| formula | case | theory | remark | core-level Si 2p3/2 binding energy (from the vacuum level of the adsorbate-free surface, calibrated to one measured line) [eV] | core-level Si 2p3/2 binding-energy shift (relative to the substrate's own line) [eV] |
|---|---|---|---|---|---|
| clean Si(100)-p(2×2) surface with asymmetric dimers | surface Si atom (bonded to 3 Si, and to Cl of the adsorbate; 0.3 Å below the adsorbate-free surface's top heavy atom) beside reacted SiHCl3 (split into Cl2HSi (on Si) and Cl (on Si)), adsorption density 0.85 nm⁻² | HSE06 ΔSCF on r2SCAN+rVV10 geometries | its lab check passed, but had no case like this; other products may be lower | 105.18 | 0.88 |
| amorphous SiO2 with 4.1 OH per nm² | surface Si atom (bonded to 3 O, and to C of the adsorbate; 3.5 Å below the adsorbate-free surface's top heavy atom) beside reacted AlEt3 (split into C4H10Al (on O) and C2H5 (on Si)), coverage 0.69 per nm² | HSE06 ΔSCF on r2SCAN+rVV10 geometries | its lab check passed, but had no case like this; one small patch, and a learned potential made the glass; the surface is metastable, as it has a lower form; other products may be lower | 108.04 | -0.87 |